DFT results

| formula | functional | remark | result |
|---|---|---|---|
| tetragonal Fe₂B(001)/tetragonal NbAs(001) interface | r²SCAN+rVV10 | the work of separation and contact potential missed their lab checks | W_sep 3.42 J m-2; junction contact potential 0.85 eV |
| cubic NdB₆(111)/tetragonal NbAs(001) interface | r²SCAN+rVV10 | the work of separation and contact potential missed their lab checks | W_sep 1.21 J m-2; junction contact potential -0.31 eV |
| I41md TaAs(001) on P4/nmm SnO(001) | r²SCAN+rVV10 | this method failed a lab check: work of separation | W_sep 0.34 J m-2 |
| tetragonal Ni₃P(110)/cuprite Cu₂O(110) interface | r²SCAN+rVV10 | this method failed a lab check: work of separation | W_sep 1.84 J m-2 |
| orthorhombic Zn₂SnO₄(101) [spinel (111)]/cubic HfO₂(111) interface | r²SCAN+rVV10 | - | W_sep 0.75 J m-2; interface dipole 1.83 eV |
| Ta(110) on LiTaO3(11−20) (lithium niobate structure) | r²SCAN+rVV10 | this method failed a lab check: a work of adhesion's change between two substrates | W_sep 2.27 J m-2; adhesion work (no more than twice the surface energy of the metal) 2.27 J m-2; Young–Dupré contact angle 102 ° |
| I41md NbP(001) on Pm-3n Mo3Ga(100) | r²SCAN+rVV10 | the work of separation and contact potential missed their lab checks | W_sep 3.40 J m-2; junction contact potential 0.36 eV |
| NaCl-type TbTe(100)/4H SiC(0001)A interface | r²SCAN+rVV10 | this method failed a lab check: work of separation | W_sep 1.92 J m-2 |
| tetragonal ZrAl₃(101)/cubic Y₃Al₅O₁₂(110) interface | r²SCAN+rVV10 | this method failed a lab check: work of separation | W_sep 2.13 J m-2 |
| tetragonal TaP(001)/tetragonal InGaP₂(100) [zincblende (110)] interface | r²SCAN+rVV10 | this method failed a lab check: work of separation | W_sep 1.43 J m-2 |
| SiO₂(110) (I-42d)/monoclinic LaNbO₄(110) interface | r²SCAN+rVV10 | - | W_sep 0.68 J m-2; interface dipole 2.85 eV |
| tetragonal AgYTe₂(001)/trigonal GeO₂(10-11) interface | r²SCAN+rVV10 | - | W_sep 0.83 J m-2; interface dipole -0.58 eV |